TaNbCN (No. 156), -1.2% axial strain in the [0001] direction by DFT (PBEsol) → mean density of states in a window of roughly ±0.2 eV centred on EF 0.495 states/eV per atom, Fermi velocity averaged over the Fermi surface 3.889 10⁵ m/s, strain energy 3.921 meV per atom, uniaxial stress (tension positive) -9.612 GPa
GeAs2S2Te2 (No. 119), lattice fixed to that of GeSb2S2Te2 by DFT (PBE) → mean density of states in a window of roughly ±0.2 eV centred on EF 0.395 states/eV per atom